First-principles data

crystal, symmetry, system, theory, remark, result
monoclinic HfO2, P21/c, "Nb on Hf's site next to S on O's site, charge 0, spin 1/2, on the O site with 3 Hf at a mean 2.08 Å, about C1 symmetry, nucleus: O with 2 Hf at 2.07 to 2.08 Å and 1 Nb at 2.09 Å, 2.09 Å from the atom with the most spin", HSE06, "the sign means little, as η is near 1", CQ(¹⁷O) 2.36 MHz; asymmetry parameter η 0.96
monoclinic zirconium(IV) oxide, -, "point defect Pt_Zr, charge -1, spin 1/2, about C1 symmetry, nucleus: O with 1 Pt at 1.98 Å and 2 Zr at 2.02 to 2.15 Å, 1.98 Å from the atom with the most spin", r2SCAN on HSE06 geometries, this charge is never the stable one, CQ(¹⁷O) -5.62 MHz; atomic spin population (Voronoi partitioning) 0.011 electrons